DFT results

With DFT (r2SCAN), we obtain for Li2BeSiTe4 (I-4) (at 2 GPa) a lattice parameter a of 6.191 angstrom, a cell parameter along the c axis of 10.90 angstrom, a ρ of 4.463 g/cc, a mean nearest-neighbour distance of 2.503 angstrom, a minimum distance from Li to its nearest neighbors of 2.681 angstrom and a longest Li bond length in the first coordination shell of 2.723 angstrom.
With PBEsol+D3, we obtain for Cs2GeCl5Br (I4mm) (remark: without LO-TO splitting) a highest Γ-point phonon frequency of 295 cm⁻¹.